With DFT-r2SCAN, we obtain for Zn$_{10}$Cu$_2$Hf in Fmmm a reflectance at 450 nm of 55 %, a reflectance at 550 nm of 54 %, a reflectance at 633 nm of 56 % and a reflectance at 650 nm of 57 %.
With r2SCAN+rVV10, we obtain for Sn$_2$AgGeTe$_4$ in P2/m a reflectance at 450 nm of 64 %, a reflectance at 550 nm of 61 %, a reflectance at 633 nm of 62 % and a reflectance at 650 nm of 63 %.
Calculations on Bi$_3$Y$_4$P in Cmmm with r2SCAN+rVV10 yield a reflectance at 450 nm of 39 %, a reflectance at 550 nm of 35 %, a reflectance at 633 nm of 38 % and a reflectance at 650 nm of 38 %.
With DFT-r2SCAN, we obtain for ordered Hf$_{0.5}$Zr$_{0.5}$Co in P4/mmm a reflectance at 450 nm of 50 %, a reflectance at 550 nm of 44 %, a reflectance at 633 nm of 44 % and a reflectance at 650 nm of 44 %.